Computed values

Crystal, Space group, System, Theory, Remark, Result
hydroxyl-covered hexagonal La₂O₃(0001) bearing 10.0 OH groups per square nanometer, -, "adsorbed product of the step O-H* + O-Ta(NMe2)4* → (O)2Ta(NMe2)3* + HNMe2 (earlier: Ta(NMe2)5 binds at O-H and loses NMe2 as HNMe2), coverage 0.83 per nm²", r2SCAN on r2SCAN+rVV10 geometries, "one of several forms of this termination; the surface is metastable, as it has a lower form; the product may have lower forms", vacuum-level shift upon adsorption (vs. the adsorbate-free surface) 0.79 eV
aqueous acid attack by H₃O⁺ on cluster-modeled In₂O₃ (In(OH)₂(H₂O)-OIn(OH)₂(H₂O)) with hydrolytic In-O bond rupture, -, "3 further explicit waters, etchant at 1 mol/L, hydrolysis", PBE0-D3(BJ)/SMD//B3LYP-D4, "this method missed its lab check; includes the metal's uptake of water; the metal may hold too few waters; forms with a further bridge, which can be much lower, were left out", Gibbs free energy of association of the separated reactants into the reactant complex at 25 °C -81.4 kJ mol⁻¹; activation free energy ΔG‡ for breaking the In-O bond at 25 °C (referenced to infinitely separated reactants) -34.5 kJ mol⁻¹
monoclinic HfO2(001) on amorphous SiO2, -, O atom (bonded to 2 Si at 1.60 to 1.61 Å with an angle of 138°; 5.3 Å from the defect's centre; 4.5 Å into the amorphous SiO2 from the interface) at an O vacancy (charge 0; 2.0 Å into the amorphous SiO2 from the interface) in a stack, r2SCAN ΔSCF on HSE06 geometries, atoms' shifts narrowly missed their lab check; one small model of the interface; includes this model's interface dipole, O 1s binding energy shift with respect to the average peak position within the monoclinic HfO₂ without the defect 1.43 eV
interstitial H in the near-interface region of the HfO₂/GaN(0001) system, -, "1.3 Å into the amorphous HfO2 from interface 1, the Ga face, (0001), of GaN against HfO2, bonded to 1 O at charge +1, bonded to 2 Hf at charge -1", r²SCAN, "one site in one model; includes a wider rearrangement of the stack; the H stays a proton, with its electrons on the stack's own atoms; not converged with the cell's size; the same calculation in HSE06 missed its lab check", defect effective U parameter centered on charge state 0 -2.20 eV
bare Pt(111) substrate, -, "ordered monolayer of the alkyne C20H38 (R-C≡CH → RCC* + ½ H2, R = octadecyl), 4.28 molecules per nm², 2 per cell", rev-vdW-DF2, includes a rearrangement of the surface, n(gauche) for the tail bonds 0 per cell; mean molecule–substrate bond count 4.5 per molecule; average distance from the adsorbate's C to the surface Pt atoms it is bonded to 2.08 angstrom
otherwise clean InP(111)A with the 2×2 reconstruction, -, "reaction Cl* + H* → HCl(g) (recombinative desorption) at two bonded surface atoms (In-Cl and P-H), 1.80 nm² cell", transition-state theory on rev-vdW-DF2//r2SCAN+rVV10, r2SCAN+rVV10 missed its lab check on barriers; the products lie above the transition state, log10[k(400 °C)/s⁻¹] 5.6; log10[k(550 °C)/s⁻¹] 7.0; log10[k(700 °C)/s⁻¹] 7.9
germanium (space group Fd-3m) substitutionally doped with magnesium to 3.4×10²⁰ atoms/cm³ (0.781 atomic percent), -, "periodic array of neutral dopants, at the undoped r2SCAN lattice, no spin-orbit coupling, conduction band edge taken at L", TASK on r2SCAN geometries, "the same calculation in HSE06 missed its lab check; the band is ill-defined at some k-points; the mass is rough, as the band is strongly mixed", optical (conductivity) effective mass of holes 0.326 m_0; unscreened plasma frequency 1.70 eV
*AlH₃Cl → *AlH₂Cl + *H on the Al/Ru-terminated RuAl(110) facet, -, -, r2SCAN+rVV10//rev-vdW-DF2, the same calculation in rev-vdW-DF2 missed its lab check; the slab's lower magnetic state isn't used, barrier height from the adsorbed reactant to the transition state 0.03 eV
dissociation of adsorbed H₂ into 2 adsorbed H on Co/Si-terminated CoSi(100) precovered with Cl at 8.5 atoms/nm², -, 1.17 nm² cell, harmonic transition-state theory on optB88-vdW//rev-vdW-DF2, the same calculation in rev-vdW-DF2 missed its lab check on clean surfaces' barriers; the surface itself rearranges; any barrier to entering the layer is left out, "log10(s_r) at 300 °C, with s_r the reactive sticking coefficient without blocking by the layer -4.7"
amorphous Ga₂O₃, -, "O atom (neighbours Ga at 1.77 Å (which has 4 O), Ga at 1.78 Å (4 O); 1.89 Å from the defect) at an O vacancy (charge +2; the missing O was bonded to 3 Ga; nearest metals Ga at 2.4 Å, Ga at 2.7 Å, Ga at 2.8 Å, Ga at 3.0 Å and Ga at 3.0 Å), 1 eV broadening, energy scale calibrated to ZnO's measured peak", r2SCAN with half a core hole, not checked against measurements; a learned potential made the glass, "oxygen K-edge photoabsorption cross section at peak 1 of 5 0.57 Mb; O K-edge XANES peak height (absolute cross section, 2nd of 5 peaks) 1.11 Mb; O K-edge XANES peak cross-section (peak 3 of 5) 0.86 Mb; O K-edge NEXAFS peak height (absolute cross section, 4th of 5 peaks) 0.70 Mb; O K-edge NEXAFS peak height (absolute cross section, 5th of 5 peaks) 0.53 Mb"
"gas-phase reaction of (1,3-butadiene)(cyclopentadienyl)rhodium with CH₃CH₂OH to form Rh(CH₂CHCHCH₂)(CH₃CH₂O) and cyclopentadiene", -, -, ωB97X-D3(BJ), -, "Rh–C bond distance (reacting bond, first reactant) 2.20 angstrom; Rh-C Mayer BO (reacting bond, reactant 1) 1.89; q(Rh) (Hirshfeld, reactant 1) 0.34 e; H–O bond length (reacting bond, second reactant) 0.96 angstrom; Mayer bond order of the reacting H-O bond in the second reactant 0.98"
the second transition state in the aqueous cleavage of the Si-B bond of SiH2(OH)-BH3⁻ (a cluster model of boron-doped silicon) by water (helped by NH3), -, "3 further explicit waters, etchant at 1 mol/L, direct path with no adduct; at this point: Si-O forms, Si-B breaks and 2 H transfers", ωB97M-V/SMD//B3LYP-D4, -, Si(central)–B(leaving) Wiberg index 0.20; net atomic charge of the silicon centre from intrinsic atomic orbitals 1.24 e; IAO partial charge of the leaving boron atom -0.35 e; Wiberg bond index (WBI) for the incipient Si–O bond 0.14
IrSi, Pnma, "Br trapped at a vacancy of Si, Br next to 6 Ir and 4 Si, including the vacancy's formation, Br taken from Br2 gas, removed Si referred to the pure element", r²SCAN, not checked against measurements, E_sol (no ZPE) 4.04 eV; heat of solution with zero-point correction 4.06 eV
beta-Si₃N₄, P6₃/m, "Al substituting for Si paired with antisite Si on the N sublattice (AlSi–SiN), on the N site with 3 Si neighbours at a mean 1.73 Å, net spin 0 μB at charge 0 and 1 μB at charge -1, in a metastable form at charge -1", HSE, one charge is never the lowest (negative U); the pair isn't bound at some charges; such energies were too low in their lab check, "E_em for electron capture at q = 0 (vertical, if radiative) 0.17 eV; E_abs for electron photoemission to the conduction band from q = -1 (vertical) 2.73 eV; vertical emission energy for recombination of a valence band hole with the defect in charge state -1 3.04 eV; E_opt (vertical), hole photoionization to the valence band from charge 0 5.60 eV"
gas-phase oxidative addition Rh(hfac)(CO)₂ + HCl -> RhH(hfac)Cl(CO)₂ (hfac = hexafluoroacetylacetonate), -, hfac: hexafluoroacetylacetonate, ωB97X-D3(BJ), -, "reaction entropy ΔS_r (298 K, 1 bar) -143.5 J/(mol K); ZPE contribution to the enthalpy of reaction 9.7 kJ mol⁻¹"
the gas-phase silylation ScCp2Cl + SiH4 → Sc(SiH3)CpCl + CpH, -, -, transition-state theory with Eckart tunneling on ωB97M-V//ωB97X-D3(BJ), not checked against measurements, "log10 k at 100 °C (high-pressure limit, k in cm³ molecule⁻¹ s⁻¹) -37.5; log10 k at 200 °C (high-pressure limit, k in cm³ molecule⁻¹ s⁻¹) -31.2; log10 k at 300 °C (high-pressure limit, k in cm³ molecule⁻¹ s⁻¹) -27.7; log10 k at 400 °C (high-pressure limit, k in cm³ molecule⁻¹ s⁻¹) -25.5"
non-crystalline In–Ga–Zn oxide with [In]:[Ga]:[Zn] = 5:1:6, -, "O atom (bonded to 1 In and 3 Zn; 2.83 Å from the defect) at an O vacancy with one H 2.5 Å away (charge -1; as H on metal; the missing O was bonded to 2 In and 2 Zn; the metals nearest to the vacant site are In at 1.6 Å, In at 1.9 Å, In at 2.5 Å, Zn at 2.5 Å and Zn at 2.8 Å)", LAK on r2SCAN geometries, "such values missed their lab check; a learned potential made the glass; it may ionize in a larger cell; metals trap two of the electrons, and in HSE06 such forms are almost never as stable as charge +1; includes a lasting rearrangement of the glass", ¹⁷O quadrupolar coupling constant C_Q 1.44 MHz
Mg impurity at the hcp Ru (101̄3)[12̄10] symmetric tilt GB, -, "substituting for Ru, 4.5 solute atoms per nm²", r²SCAN, -, "shortest Mg-Mg contact 2.70 angstrom; shortest Mg–Ru interatomic distance 2.78 angstrom; Bader charge of the Mg solute 1.57 e; Δδ_n (normal expansion, relative to clean GB) 0.11 angstrom"
In-Ga-O in the amorphous phase (In:Ga at. ratio 3:1), -, "O atom (bonded to 4 In; 2.79 Å from the defect) at interstitial H (charge +1; as a hydroxyl; nearest metals In at 2.4 Å, In at 2.4 Å, In at 2.8 Å, In at 2.9 Å and In at 2.9 Å)", LAK on r2SCAN geometries, such values missed their lab check; a learned potential made the glass, ¹⁷O quadrupolar coupling constant C_Q -2.17 MHz
4H-SiC, P63mc, "Cl on C's site next to vanadium (V, which isn't a vacancy) on Si's site, 4H polytype, charge +2, spin 1, on the quasi-cubic site of C and the quasi-cubic site of Si, about C3v symmetry, nucleus: Cl with 3 Si at 2.29 Å and 1 V at 2.35 Å, part of the defect, 2.35 Å from the atom with the most spin", HSE, -, eQV_zz/h for ³⁵Cl 5.38 MHz; EFG asymmetry parameter η 0.00; Voronoi atomic spin population ρ 0.033 electrons; s-projected spin magnetization within the atom's PAW sphere -0.002 electrons; p contribution to the site's PAW-sphere spin magnetisation -0.011 electrons; d-orbital spin population in the atom's PAW sphere 0.014 electrons
cristobalite-like GeSe₂, I4̄2d, Re substituting for Ge (ReGe), r2SCAN+rVV10, this charge state isn't settled, Re–Se nearest-neighbour bond length for charge +2 2.32 angstrom; off-centre displacement of the Re atom at charge +2 0.01 angstrom; Re–Se nearest-neighbour bond length for charge +1 2.32 angstrom; off-centre displacement of the Re atom at charge +1 0.01 angstrom; Re–Se nearest-neighbour bond length for charge 0 2.35 angstrom; off-centre displacement of the Re atom at charge 0 0.01 angstrom
"(V_O + F) complex near the SiO₂/4H-SiC interface, polar faces", -, "3.1 Å into the amorphous SiO2 from interface 1, the Si face, (0001), of 4H-SiC against SiO2", HSE, one site in one model, "net spin moment, q = -1 0.00 Bohr magnetons; shortest bond length of the F atom, to Si, charge state -1 1.724 angstrom; IAO charge of the F atom, charge state -1 -0.59 e"
non-crystalline In–Ga–Zn oxide with [In]:[Ga]:[Zn] = 1:4:1, -, "O atom (bonded to 4 Ga at 1.94 to 2.01 Å), defect-free, quenched sample 7", r²SCAN, such values missed their lab check; a learned potential made the glass, ¹⁷O quadrupolar coupling constant C_Q -1.54 MHz; EFG asymmetry parameter η 0.77
hydroxylated (1̄11) face of monoclinic-phase ZrO₂ bearing 4.5 bridging OH groups per square nanometer, -, "N atom (bonded to H and 2 C) of intact adsorbed imidazole, coverage 0.75 per nm²", r2SCAN+rVV10, -, N-H bond distance 1.01 angstrom; length of the shortest nitrogen–carbon bond 1.35 angstrom; length of the longest nitrogen–carbon bond 1.38 angstrom; height above the topmost non-hydrogen atom of the adsorbate-free surface 2.8 angstrom